{"formula": "ZrRuGa", "sg": "P-62m, no. 189", "xc": "PET-OMat-S (machine-learned potential)", "V/N [Å3/atom]": 16.7}